DFT results

According to r²SCAN, the C-F pair (C(i)–F(i)) in Si (most favourable atomic arrangement for each defect charge) has a minimum principal component of the elastic dipole tensor for q = 0 (positive = expansive) of 1.0 eV, a second-largest principal component of the elastic dipole tensor for charge state 0 (positive if the defect expands the lattice) of 9.2 eV and a highest principal component of the elastic dipole tensor, P_max (charge state 0, positive for expansion of the host) of 18.8 eV.
According to HSE06, wurtzite Zn0.67Mg0.33O with Li on 8.33% of the cation sites and compensating vacancies on 4.17% of the O sites (zero external stress, random alloy modelled by one Zn28Mg16Li4O46 SQS, no domain walls) (remark: not checked against measurements) has a 33 component of the piezoelectric stress tensor e of 1.33 C/m2, a 31 component of the piezoelectric stress tensor e of -0.50 C/m2, a 15 component of the piezoelectric stress tensor e of -0.39 C/m2 and an e31,eff of a substrate-clamped thin film of -1.18 C/m2.
At the r²SCAN level, Tc on the Ga site in indium gallium zinc oxide InGaZnO4 (P2/m, No. 10) (with its cations ordered, net spin 3 μB at charge +1 and 4 μB at charge 0) (remark: one charge would lose its carrier to a band; such barriers missed their lab check, and real ones can be far lower) shows a classical thermal barrier for electron capture from the 1D configuration-coordinate model, starting charge state +1 of 0.36 eV and an E_b,p (classical, CC diagram, q = 0 before capture) of 0.13 eV.
At the HSE06 (partly with r2SCAN force constants) + T-matrix and Boltzmann transport level, antimony vacancies in AlSb (1×10²⁰ cm⁻³ of defects in the +3 charge state, neglecting phonon-carrier scattering) (remark: the same calculation in r2SCAN missed its lab check on dopants that give free carriers; the defect's scattering is probably a little low; a lower structure may have been missed; this charge state may not be the stable one) shows a lattice thermal conductivity at 300 K with a boundary scattering length of 20 nm of 3.26 W/m·K, a lattice thermal conductivity at 300 K with a boundary scattering length of 100 nm of 5.42 W/m·K and a lattice thermal conductivity at 300 K with a boundary scattering length of 1000 nm of 8.33 W/m·K.
According to r2SCAN ΔSCF on r2SCAN+rVV10 geometries, a C atom (bonded to 3 H and C; one of 4 alike) of gaseous bis(acetylacetonato)nickel (Ni(acac)2) (in the isolated-molecule limit) (remark: its lab check passed, but lacked some of these elements) has a C 1s BE (vs. E_vac, one-point calibration to experiment) of 290.53 eV, a C 1s chemical shift referenced to the carbon atom bonded to 4 H in the free CH4 molecule of -0.31 eV, an initial-state C 1s chemical shift referenced to C bonded to 4 H atoms in the free CH4 molecule of 0.60 eV and a C 1s BE shift due to final-state effects, referenced to C with 4 bonded H neighbors in CH4 vapor of -0.91 eV.
According to r2SCAN+rVV10, one V atom on free-standing graphene with a divacancy rebuilt as three pentagons and three heptagons (remark: this method missed its lab check) has a maximum binding energy over all sites, relative to the free atom (positive = bound) of 2.87 eV, an energy at the top of the pass-through barrier, relative to the atom far from the sheet of -0.01 eV, a formation energy at the most stable site, referenced to bulk V of 2.04 eV, an E_TS for penetration vs. bulk V of 4.90 eV, a most favorable site energy, adatom on the perfect sheet as reference of -1.79 eV and a saddle-point energy for permeation through the sheet, relative to an adatom on the pristine sheet of 1.07 eV.
At the harmonic transition-state theory on optB88-vdW//rev-vdW-DF2 level, the reaction cyclo[C(CCH3)CCHCHCH]* → cyclo[C(CCH2)CCHCHCH]* + H* on Al/Ni-terminated NiAl(110) (remark: the same calculation in rev-vdW-DF2 missed its lab check on barriers) shows a base-10 logarithm of the forward reaction rate constant in s⁻¹ at 200 °C of 6.5, a base-10 logarithm of the forward reaction rate constant in s⁻¹ at 300 °C of 7.6, a base-10 logarithm of the forward reaction rate constant in s⁻¹ at 400 °C of 8.4 and a common logarithm of the rate constant of the back reaction in s⁻¹ per site, at 300 °C and unit coverages of 7.9.
According to transition-state theory on HSE06-D3(BJ)//r2SCAN+rVV10, the reaction O-H* + AlMe2(OiPr) → O-AlMe2* + iPrOH (first ligand exchange) on hydroxylated α-Al2O3(0001), with 15.3 bridging OH per nm² (1.37 nm² supercell) (remark: r2SCAN+rVV10 missed its lab check on barriers; the products lie above the transition state) has a log10(k/s⁻¹) from the adsorbed state at 100 °C of 5.4, a log10(k/s⁻¹) from the adsorbed state at 200 °C of 6.9, a log10(k/s⁻¹) from the adsorbed state at 300 °C of 7.9 and a log10(k/s⁻¹) from the adsorbed state at 400 °C of 8.6.
According to HSE06 on r2SCAN geometries, zinc on the gallium sublattice at the Ga-core 90° Shockley partial dislocation in AsGa (F-43m, cubic) (Burgers vector 1/6⟨112⟩, line along ⟨110⟩, glide plane (111), core structure: glide set, with the double-period reconstruction, one defect per 16.0 Å of line) (remark: not checked against measurements) has a ground-state charge of the core-segregated defect with E_F at the middle of the band gap of 1 e and a stable q (bulk site, E_F − E_V = E_g/2) of -1 e.
At the ωB97M-V//PBE0-D3(BJ) level, the gas-phase reaction PCl3 + HF → PFCl2 + HCl shows a heat of reaction at 298 K (ΔH, negative if exothermic) of -36.3 kJ/mol, a ΔG_r at 298 K and 1 bar of -39 kJ/mol, a ΔG_r at 500 K and 1 bar of -41 kJ/mol and a ΔG_r at 700 K and 1 bar of -43 kJ/mol.
According to harmonic transition-state theory on r2SCAN+rVV10//rev-vdW-DF2, the Langmuir–Hinshelwood step HCOOH* + Cl* → HCOO* + HCl* on the (111) surface of Rh precovered with 6.0 Cl per nm² (surface cell area 1.01 nm²) (remark: the same calculation in rev-vdW-DF2 missed its lab check on clean surfaces' barriers; the slab's lower magnetic state isn't used) has a log10 of the site-normalized forward rate constant in s⁻¹ at unit coverages, 200 °C of 3.8, a log10 of the site-normalized forward rate constant in s⁻¹ at unit coverages, 300 °C of 5.3, a log10 of the site-normalized forward rate constant in s⁻¹ at unit coverages, 400 °C of 6.5 and a common logarithm of the rate constant of the back reaction in s⁻¹ per site, at 300 °C and unit coverages of 8.6.
According to r2SCAN+rVV10, the reaction Ru(tmm)(CO)3 → C7H5O3Ru* + H* (by C-H scission; Ru(tmm)(CO)3 = tricarbonyl(trimethylenemethane)ruthenium) at a full inhibitor layer of pyridine (bound by pyridine → pyridine*; 2.5 per nm²) on Ru (0001), bare (1.57 nm² supercell) (remark: not checked against measurements; the inhibitors move aside, over an unknown barrier) has an adsorbed-product state energy with respect to the isolated reactants of -0.28 eV.
According to HSE06-D3(BJ)//r2SCAN+rVV10 with a ωB97M-V cluster correction, the reaction PH3(g) → PH2* + H* (dissociative adsorption) at two bonded surface atoms (bare Ge and bare Ge) on H-covered Si(110) surface, apart from the reacting sites (1.25 nm² surface cell) (remark: not checked against measurements) has an adsorption energy prior to reaction, negative for binding of -0.91 eV and an energy change on going from the separated reactants to the product of -1.80 eV.
According to ωB97M-V/SMD//B3LYP-D4, the aqueous cleavage of the Si-O bond of Si(CH2Cl)(OH)2-OSiH3 (a cluster model of a low-k film or a silane's monolayer) by acid hydrolysis with H3O⁺ (3 additional explicit H₂O, etchant at 1 mol L⁻¹, alternative pathway (associative) rather than the lowest found) (remark: this method missed its lab check; probably too high, as the hydronium must stay beside the bond) has a maximum Gibbs energy rise from the reactants or any minimum to a later transition state at 25 °C of 102.1 kJ/mol.
At the ωB97M-V//ωB97X-D3(BJ) level, the reactant complex of the gas-phase ligand exchange Pt(CH3)3Cp + BH3 → PtH(CH3)2Cp + BH2CH3 (S = 0) (remark: not checked against measurements) shows a H(298 K) − ΣH(free reactants, 298 K) of -44.5 kJ/mol.
At the RPBE level, a ruthenium adatom on molybdenum (211) (remark: the same calculation in r2SCAN+rVV10 missed its lab check on barriers) shows a surface migration energy by the hopping mechanism, easiest direction of 0.568 eV, a hopping barrier in the direction with the second-lowest diffusion barrier of 1.601 eV and an adatom–surface atom exchange barrier, E_ex of 1.301 eV.